Crystal	System	Functional	Remark	Result
otherwise hydrogen-covered, 2×1-reconstructed (001) surface of silicon	reaction AlCl3(g) → AlCl2* + Cl* (dissociative adsorption) at the two atoms of one dimer (bare Si and bare Si), 2.36 nm² surface cell	rev-vdW-DF2//r2SCAN+rVV10	not checked against measurements	reactant Ead (negative for exothermic adsorption) -2.18 eV; energy of reaction from isolated reactants to product -2.04 eV
Si0.5Ge0.5(100)-(2×1), with one Cl on each dimer atom	etch step (*Ge)(*GeCl)(*Si)SiCl + HCl(g) → (*Ge)(*GeCl)SiCl2 + *SiH (HCl breaking the Si-Si back bond), 1.22 nm² cell	RPBE//r2SCAN+rVV10	not checked against measurements; one random arrangement of the alloy	binding energy of the reactant on the surface before reaction (negative if bound) 0.07 eV; E(product) − E(separated reactants) 0.69 eV
α-cristobalite SiO2(101) at a single-silanol coverage of 4.9 groups/nm²	etch step (*O)2SiF2 + COF2(g) → (*O)SiF3 + *OCOF (COF2 breaking the Si-O back bond; once the site has reacted with 1 HF), 1.63 nm² supercell	RPBE//r2SCAN+rVV10	not checked against measurements	initial-state adsorption energy Ead (negative for binding) 0.01 eV; E(product) − E(separated reactants) 0.56 eV; reaction energy from separated reactants to product at the most favorable site found 0.14 eV
hydroxylated bixbyite In2O3(111), with 3.4 bridging OH per nm²	reaction O-H* + Ti(OiPr)4 → O-Ti(OiPr)3* + iPrOH (first ligand exchange), 1.78 nm² cell	r2SCAN+rVV10	not checked against measurements	pre-reaction adsorption energy, negative when bound -2.38 eV; energy change on going from the separated reactants to the separated products -1.43 eV; energy of the separated products relative to the separated reactants, at the best site found -1.78 eV; ΔE_rxn from the separated reactants to the adsorbed products, prior to desorption -2.93 eV; energy cost of desorbing the gaseous product from the surface 1.50 eV